Computed values

Formula; Space group; System; Method; Density of electronic states g(E) within roughly 0.4 eV on either side of the Fermi level [states/eV per atom]
K4W2OCl10; Fmmm; S substituting for Cl (3-fold site), 1 in 20; r2SCAN+SOC; 0.438
ScHf₂Pt₂; P4/mbm, #127; neutral missing Pt atom, 30 atoms/cell; PBEsol; 1.036
Ca₃AuSn₃Ge₂; P31m, #157; -; r2SCAN-L; 0.396
Ti₁₂PtIn₃; P4/mmm, #123; neutral Pt-on-In antisite (site 2 of 2), 32 atoms/cell; r2SCAN; 1.300
LaNi₆Si₄; P6̄m2, #187; neutral H interstitial defect, 33 atoms/cell; HSE06; 0.411
NbAu2; I4/mmm; Zr substituting for Nb, 1 in 9; r2SCAN; 0.635
Sr₂Pt₃Sn; R3̄m, #166; neutral H interstitial defect, 24 atoms/cell; MS0; 0.423
Sr₂Au₅Al₅; Pmmm, #47; substitutional Cu on the Au site (next to 6 Al), 1 out of 10; r2SCAN; 0.352